Calculated properties

Q: What does optPBE-vdW give for the Se_Te defect in Th3P4-type La3Te4 (1 out of 16)?
A: The mean density of states in a window of roughly ±0.4 eV centred on E_F is 0.928 states/eV per atom.